- (2×1) Si(100) with one chlorine atom chemisorbed on each atom of the surface dimers, etch step (*Si)2(*SiCl)Si• + XeF2(g) → (*Si)2(*SiCl)SiF + XeF(g) (the dangling bond taking F from XeF2), computational cell spanning 1.18 nm² in the surface plane: HSE06-D3(BJ)//r2SCAN+rVV10 (remark: its k-points omit Γ, so the gap may be too wide) calculated E_gap (thin slab, incl. surface states, before reaction) 1.48 eV, highest occupied orbital energy of the initial slab on the absolute vacuum scale -6.30 eV, vacuum-referenced lowest unoccupied eigenvalue of the slab prior to the step -4.83 eV, calculated band gap E_g of the thin slab after reaction (surface states included, any gas-phase product removed) 1.95 eV, slab HOMO energy vs. vacuum after reaction, with any gas-phase product removed -6.61 eV, vacuum-aligned lowest unoccupied level of the product slab, free of gaseous products -4.66 eV